At the DFT (LDA) level, BiSbSTe2 [#160] (+2.4% biaxial strain in the (0001) plane) (remark: doubtful) shows a direction-averaged hole mass mh (harmonic mean) of 0.157 mₑ.

At the r2SCAN+rVV10 level, Ba2ZrTiO6 [#38] (+2% biaxial strain in the (100) plane) shows a volume per atom of 14 Å³/atom.

At the DFT (r2SCAN) level, Sn2ScTaO6 [Fm-3m] (at 5 GPa) shows a lattice constant a of 8.043 angstrom, a crystallographic density Dx of 7.141 g/cm^3, a mean NN distance of 2.151 angstrom, a shortest O–X distance (X in the first shell) of 1.967 angstrom, a distance from O to its farthest first-shell neighbor of 2.054 angstrom and a ΔV/V of -2.689 %.

At the r2SCAN+rVV10 level, Pt2CuAl [#123] (+2.4% uniaxial strain along [001]) (remark: doubtful) shows a mean carrier speed at the Fermi energy of 5.864 10⁵ m/s.